Computed values

When S on C's site next to a vacancy of Si in 4H-SiC (space group P63mc) (on the hexagonal site of Si and the quasi-cubic site of C, net spin 1 μB at charge +1 and 2 μB at charge 0) is calculated with r²SCAN (remark: the spin is unsure; may be a broken-symmetry spin state; such energies were too low in their lab check), the vertical photoluminescence energy for electron capture at charge +1 is 1.42 eV, the vertical photoionization energy for electron emission from charge state 0 is 1.96 eV, the classical (Franck-Condon) emission energy for radiative hole capture at charge 0 is 0.65 eV and the E_abs for hole photoemission to the valence band from q = +1 (vertical) is 1.19 eV.